With DFT (PBEsol), we obtain for monoclinic PtSbAs(001) surface (P2_1/c, monoclinic) (6.3 Å film) a density of electronic states g(E) within roughly 0.2 eV on either side of the Fermi level of 0.442 states/eV per atom.

Calculations on tetragonal Y4PtIn3(110) surface (P4/mmm, tetragonal) (10.0 Å film) with DFT (PBEsol) (remark: doubtful) yield a density of electronic states g(E) within roughly 0.2 eV on either side of the Fermi level of 0.748 states/eV per atom.

With rev-vdW-DF2, we obtain for rhombohedral TaNb2C2(11-20) surface (R-3m, rhombohedral) (4.7 Å film) a density of electronic states g(E) within roughly 0.2 eV on either side of the Fermi level of 0.782 states/eV per atom.

Calculations on a (001) film of Hf4VC5 (about 11 Å thick ({100} on the underlying cubic axes)) with HSE06 hybrid DFT (remark: doubtful) yield a density of electronic states g(E) within roughly 0.2 eV on either side of the Fermi level of 0.179 states/eV per atom.

With optB88-vdW, we obtain for tetragonal Sc5ZrIn4(101) surface (P4/mmm, tetragonal) (9.7 Å film) a density of electronic states g(E) within roughly 0.2 eV on either side of the Fermi level of 1.129 states/eV per atom.

Calculations on orthorhombic LaRhSn2(001) surface (Cmcm, orthorhombic) (4.6 Å film) with r2SCAN meta-GGA yield a density of electronic states g(E) within roughly 0.2 eV on either side of the Fermi level of 0.768 states/eV per atom.

Calculations on the (10-10) surface of Ir2B3 (P63/mmc) (8.0 Å film) with r2SCAN meta-GGA yield a density of electronic states g(E) within roughly 0.2 eV on either side of the Fermi level of 0.217 states/eV per atom.

With r2SCAN meta-GGA, we obtain for trigonal tantalum hemicarbide(10-10) surface (P-31m, trigonal) (17.1 Å film) a density of electronic states g(E) within roughly 0.2 eV on either side of the Fermi level of 0.448 states/eV per atom.

With HSE06 hybrid DFT, we obtain for tetragonal Y5NiAu4 (P4/mmm, tetragonal) a density of electronic states g(E) within roughly 0.2 eV on either side of the Fermi level of 0.512 states/eV per atom.

With DFT-LDA, we obtain for the (101) surface of VO2 (I4/m) (8.1 Å film) a density of electronic states g(E) within roughly 0.2 eV on either side of the Fermi level of 0.432 states/eV per atom, a spin polarization near EF of 81.67 % and a largest local magnetic moment (spin contribution) of 1.565 μ_B.

With N12, we obtain for hexagonal Sc3Ru2IrAl3(10-10) surface (P-62m, hexagonal) (5.9 Å film) a density of electronic states g(E) within roughly 0.2 eV on either side of the Fermi level of 0.599 states/eV per atom.

With DFT-LDA, we obtain for orthorhombic titanium monoselenide(110) surface (Pnma, orthorhombic) (9.0 Å film) a density of electronic states g(E) within roughly 0.2 eV on either side of the Fermi level of 1.010 states/eV per atom.

Calculations on tetragonal BaAg3Sn(100) surface (I4mm, tetragonal) (9.9 Å film) with HSE06 hybrid DFT yield a density of electronic states g(E) within roughly 0.2 eV on either side of the Fermi level of 0.470 states/eV per atom.

Calculations on tetragonal Ti8Ta(110) surface (I4/mmm, tetragonal) (6.1 Å film) with HSE06 hybrid DFT yield a density of electronic states g(E) within roughly 0.2 eV on either side of the Fermi level of 1.354 states/eV per atom.

Calculations on trigonal Cu2HfP2(0001) surface (P-3m1, trigonal) (12.1 Å film) with HSE06 hybrid DFT yield a density of electronic states g(E) within roughly 0.2 eV on either side of the Fermi level of 0.108 states/eV per atom.

With DFT (PBEsol), we obtain for orthorhombic ZrPd2Si2(010) surface (Cmc2_1, orthorhombic) (22.4 Å film) a density of electronic states g(E) within roughly 0.2 eV on either side of the Fermi level of 0.457 states/eV per atom.